{"compound": "Al5P4As (100) surface", "space_group": "Imm2", "system": "3.9 Å film", "method": "GGA-PBEsol", "surface energy per unit area [J m⁻²]": 0.78}